DFT results

Formula & System & Theory & Remark & EA [eV] \\
\hline
ZrSn2S3Se3 & isolated sheet, constrained to the TiSn2S3Se3 lattice & DFT-r2SCAN & doubtful & 5.62 \\
Zr2S3Se & isolated sheet, constrained to the Sn2S3Se lattice & HSE06@PBE & - & 4.82 \\
Al2SeS & sheet & DFT-PBEsol & - & 4.07 \\
Bi4SSe5 & isolated sheet & HSE06@PBE & - & 4.82 \\
BiSbTe3 & sheet, -0.75% biaxial strain in its plane & DFT-PBEsol & - & 4.28 \\
ZrNCl & sheet, +1.2% biaxial strain in its plane & DFT-PBEsol & - & 4.85 \\
MoSeTe & sheet & DFT-PBEsol & - & 3.85 \\
Bi2Se3 (bismuth triselenide) & isolated sheet & HSE06@PBE & - & 4.91 \\
MoTe2 & sheet, -1% biaxial strain in its plane & DFT-r2SCAN & - & 3.81 \\
PtSSe & isolated sheet & DFT-PBEsol & doubtful & 4.85 \\
WSeTe & sheet & DFT (LDA) & doubtful & 4.23 \\
CrPSe4 & isolated sheet & MS2 & - & 4.93 \\
WSSe & isolated sheet, constrained to the TiSSe lattice & rSCAN & doubtful & 4.87 \\
PbSe (lead(II) selenide) & isolated sheet & DFT-r2SCAN & - & 2.96 \\
InGa5Te6 & sheet, +1.2% biaxial strain in its plane & r²SCAN+D3(BJ) & - & 3.59 \\
SnGeO2 & isolated sheet & HSEsol & doubtful & 3.45 \\